Compound, Case, Functional, Remark, Preferred charge state for a Fermi level at the valence band top of amorphous Al₂O₃ [e], Stable charge state at the CBM of amorphous Al₂O₃ [e]
interstitial O atom in the vicinity of the a-Al₂O₃/a-SiO₂ interface, "5.5 Å into the amorphous Al2O3 from interface 2, bonded to 1 O at charge +2, bonded to 2 Al at charge -2", r2SCAN meta-GGA, one site in one model; shallow levels aren't counted; includes a wider rearrangement of the stack; the defect moves or rebonds away from this site; its depth differs with its charge, 1, -2